DFT results

scalar-relativistic r2SCAN run on K + Sn system (two neutral atoms in free space), head-on impact, CM-frame energies, lowest electronic state obtained (remark: not checked against measurements) finished: minimum interatomic separation R_min in a collision at 1000 eV = 0.598 Å, minimum interatomic separation R_min in a collision at 3000 eV = 0.405 Å
scalar-relativistic LDA run on Cl + V system (two neutral atoms in free space), head-on impact, CM-frame energies, lowest electronic state obtained (remark: not checked against measurements) finished: minimum interatomic separation R_min in a collision at 1 eV = 1.567 Å, minimum interatomic separation R_min in a collision at 3 eV = 1.508 Å, minimum interatomic separation R_min in a collision at 10 eV = 1.372 Å, minimum interatomic separation R_min in a collision at 30 eV = 1.175 Å, minimum interatomic separation R_min in a collision at 100 eV = 0.913 Å, minimum interatomic separation R_min in a collision at 300 eV = 0.700 Å
scalar-relativistic r2SCAN run on an isolated pair of neutral Mg and Cl atoms, lowest electronic state found, head-on collision, by centre-of-mass energy (remark: not checked against measurements) finished: minimum interatomic separation R_min in a collision at 1000 eV = 0.3993 Å, minimum interatomic separation R_min in a collision at 3000 eV = 0.2416 Å
scalar-relativistic PBE0 run on Ca + La system (two neutral atoms in free space), head-on impact, CM-frame energies, lowest electronic state obtained (remark: not checked against measurements) finished: minimum interatomic separation R_min in a collision at 1 eV = 2.347 Å, minimum interatomic separation R_min in a collision at 3 eV = 2.088 Å, minimum interatomic separation R_min in a collision at 10 eV = 1.781 Å, minimum interatomic separation R_min in a collision at 30 eV = 1.478 Å, minimum interatomic separation R_min in a collision at 100 eV = 1.145 Å, minimum interatomic separation R_min in a collision at 300 eV = 0.867 Å
scalar-relativistic r2SCAN run on In + Ta system (two neutral atoms in free space), head-on impact, CM-frame energies, lowest electronic state obtained (remark: not checked against measurements; lacks spin-orbit coupling, which matters here) finished: minimum interatomic separation R_min in a collision at 1 eV = 2.131 Å, minimum interatomic separation R_min in a collision at 3 eV = 2.014 Å, minimum interatomic separation R_min in a collision at 10 eV = 1.781 Å, minimum interatomic separation R_min in a collision at 30 eV = 1.524 Å, minimum interatomic separation R_min in a collision at 100 eV = 1.230 Å
scalar-relativistic MP2 run on H + Sb system (two neutral atoms in free space), head-on impact, CM-frame energies, lowest electronic state obtained (remark: not checked against measurements) finished: minimum interatomic separation R_min in a collision at 1 eV = 1.232 Å, minimum interatomic separation R_min in a collision at 3 eV = 1.150 Å, minimum interatomic separation R_min in a collision at 10 eV = 0.986 Å, minimum interatomic separation R_min in a collision at 30 eV = 0.777 Å, minimum interatomic separation R_min in a collision at 100 eV = 0.534 Å, minimum interatomic separation R_min in a collision at 300 eV = 0.3573 Å
scalar-relativistic CCSD(T) run on P + Ag system (two neutral atoms in free space), head-on impact, CM-frame energies, lowest electronic state obtained (remark: not checked against measurements) finished: minimum interatomic separation R_min in a collision at 1000 eV = 0.546 Å, minimum interatomic separation R_min in a collision at 3000 eV = 0.3723 Å
scalar-relativistic LDA run on an isolated pair of neutral He and I atoms, lowest electronic state found, head-on collision, by centre-of-mass energy (remark: not checked against measurements) finished: minimum interatomic separation R_min in a collision at 1000 eV = 0.2897 Å, minimum interatomic separation R_min in a collision at 3000 eV = 0.1662 Å
scalar-relativistic LDA run on B + Au system (two neutral atoms in free space), head-on impact, CM-frame energies, lowest electronic state obtained (remark: not checked against measurements) finished: minimum interatomic separation R_min in a collision at 1000 eV = 0.4264 Å, minimum interatomic separation R_min in a collision at 3000 eV = 0.2792 Å
scalar-relativistic r2SCAN run on C + Lu system (two neutral atoms in free space), head-on impact, CM-frame energies, lowest electronic state obtained (remark: not checked against measurements) finished: minimum interatomic separation R_min in a collision at 1000 eV = 0.4332 Å, minimum interatomic separation R_min in a collision at 3000 eV = 0.2875 Å
scalar-relativistic PBE0 run on He + Mo system (two neutral atoms in free space), head-on impact, CM-frame energies, lowest electronic state obtained (remark: not checked against measurements) finished: minimum interatomic separation R_min in a collision at 1 eV = 1.830 Å, minimum interatomic separation R_min in a collision at 3 eV = 1.494 Å, minimum interatomic separation R_min in a collision at 10 eV = 1.163 Å, minimum interatomic separation R_min in a collision at 30 eV = 0.901 Å, minimum interatomic separation R_min in a collision at 100 eV = 0.638 Å, minimum interatomic separation R_min in a collision at 300 eV = 0.4432 Å
scalar-relativistic MP2 run on S + Se system (two neutral atoms in free space), head-on impact, CM-frame energies, lowest electronic state obtained (remark: not checked against measurements) finished: minimum interatomic separation R_min in a collision at 1000 eV = 0.515 Å